Calculated properties

## α-cristobalite SiO2(101) surface with a single-silanol density of 4.9 nm⁻², reaction O-H* + Ni(dmamp)2 → O-Ni(dmamp)* + Hdmamp (first ligand exchange; dmamp = 1-dimethylamino-2-methyl-2-propoxo), surface supercell of 1.63 nm²
r2SCAN+rVV10 results
transition-state interatomic distance of the H–O bond made in the reaction: 1.24 Å
transition-state interatomic distance of the Ni–O bond made in the reaction: 2.23 Å
TS bond length of the O–H bond that is cleaved: 1.17 Å
TS bond length of the Ni–O bond that is cleaved: 2.05 Å
TS bond length of the Ni–N bond that is cleaved: 2.09 Å
lower bound on the imaginary frequency of the transition state: 280 1/cm

## m-hafnium(IV) oxide, complex of an O vacancy and a substitutional Sc impurity at the Hf site (VO–ScHf), charge +2, spin 1/2, on the O site with 3 Hf at a mean 2.08 Å, about C1 symmetry, nucleus: Sc with 6 O at 2.04 to 2.17 Å, part of the defect, 2.17 Å from the atom with the most spin
PBEsol on HSE06 geometries results
net unpaired spin inside the atomic Voronoi polyhedron: -0.008 electrons